## CaYIO6 (space group P-31c)
DFT-r2SCAN results
field gradient Vzz (I): 1.10 ×10²¹ V/m²
field gradient's asymmetry (I): 0.00
quadrupole coupling size (I): 18.3 MHz
highest NQR line (I): 5.49 MHz
field gradient Vzz (O): 14.0 ×10²¹ V/m²
field gradient's asymmetry (O): 0.15

## Ti$_{6}$RhBi$_{2}$ (space group P$\bar{6}$2m)
DFT-r2SCAN results
field gradient Vzz (Rh): 16.7 ×10²¹ V/m²
field gradient's asymmetry (Rh): 0.09
field gradient Vzz (Bi): 13.4 ×10²¹ V/m²
field gradient's asymmetry (Bi): 0.25
quadrupole coupling size (Bi): 137 MHz
highest NQR line (Bi): 22.7 MHz

## K$_{2}$PbHgI$_{6}$ (space group P1)
r2SCAN+rVV10 results
field gradient Vzz (Pb): 21.1 ×10²¹ V/m²
field gradient's asymmetry (Pb): 0.10

## Hf4BC2 (space group Cmcm)
DFT-r2SCAN results
field gradient Vzz (B): 0.53 ×10²¹ V/m²
field gradient's asymmetry (B): 0.20
quadrupole coupling size (B): 0.519 MHz
highest NQR line (B): 0.261 MHz
field gradient Vzz (C): 0.15 ×10²¹ V/m²
field gradient's asymmetry (C): 0.95